InAl2P2Sb (P3m1); PET-MAD-S 1.6 (machine-learned potential); shear modulus (Hill average): 30.19 GPa; Young's modulus (Hill average): 78.20 GPa; elastic constant C11: 110.8 GPa; elastic constant C12: 42.15 GPa; elastic constant C13: 35.28 GPa; elastic constant C33: 125.5 GPa